Cs₂GeCS (P6̄m2, no. 187) | DFT-PBEsol | lattice parameter a: 3.576 Å | unit cell dimension c: 11.93 Å
ordered RbCl₀.₅I₀.₅ (P4/mmm, no. 123) | DFT-r2SCAN | lattice parameter a: 4.191 Å | unit cell dimension c: 8.394 Å | mass per unit volume: 3.754 g/cm3 | avg. NN distance r_NN: 3.580 Å | separation of the closest pair of atoms: 3.526 Å